Q: What does transition-state theory on HSE06-D3(BJ)//r²SCAN+rVV10 give for the reaction O-H* + HfCl4 → O-HfCl3* + HCl at a full inhibitor layer of 1,2-ethanedithiol (bound by ethanedithiol + OH* → C2H5S2* + H2O; 3.3 per nm²), less one molecule per cell, on amorphous HfO₂ with 6.7 OH per 100 Å² of surface (10 Pa gas pressure, 1.19 nm² cell) (remark: not checked against measurements; an unconfirmed saddle; one patch of a glass that a learned potential made; with estimated vibrations)?
A: The log10 of the site-normalised net rate (s⁻¹) at 150 °C, parallel reactions not considered is 1.2, the log10 of the site-normalised net rate (s⁻¹) at 250 °C, parallel reactions not considered is 3.4 and the log10 of the site-normalised net rate (s⁻¹) at 350 °C, parallel reactions not considered is 3.8.

Q: What does HSE06-D3(BJ)//r²SCAN+rVV10 give for the reaction O-H* + Y(MeCp)3 → O-Y(MeCp)2* + MeCpH (Y(MeCp)3 = tris(methylcyclopentadienyl)yttrium) on amorphous SiO₂ with 4.1 OH per 100 Å² of surface (lateral cell area: 1.45 nm²) (remark: r2SCAN+rVV10 missed its lab check on barriers; one patch of a glass that a learned potential made; the slab has a lower form)?
A: The E_TS − E_IS, with the adsorbed state as initial state (IS) is 0.57 eV and the ΔE_TS (vs. separated reactants) is -0.86 eV.

Task: estimate the transition-state theory on rev-vdW-DF2//r²SCAN+rVV10 result for the reaction SiH3(NSi2H6) → SiH3* + NSi2H6* at a full inhibitor layer of aniline (bound by aniline → C6H6N* + ½ H2; 4.5 per nm²), less one molecule per cell, on bare TiN(100) slab (10 Pa gas pressure, 1.78 nm² cell) (remark: not checked against measurements; from a constrained structure, not a true saddle; the product can fall back, so it assumes a further step that takes 1 s; the top may be a constrained point on the way into the layer; with estimated vibrations).
Answer: log10 of the site-normalised net rate (s⁻¹) at 150 °C, parallel reactions not considered -8.0, log10 of the site-normalised net rate (s⁻¹) at 250 °C, parallel reactions not considered -9.6 and log10 of the site-normalised net rate (s⁻¹) at 350 °C, parallel reactions not considered -10.6